We ran DFT (PBEsol) on a neutral lanthanum antisite on the aluminum site (LaAl) (site 1 of 3) in La2AgCu3Al4 [P-4m2] (cell size N_atoms = 30) and found that its density of states within about 0.4 eV of the Fermi level is 0.624 states/eV per atom.
When a sodium-for-calcium substitution (NaCa) (9-fold site) in Ca5Cu2Cd [Fmmm] (substituted fraction x = 1/20) is calculated with HSE12s, the density of states within about 0.4 eV of the Fermi level is 0.559 states/eV per atom.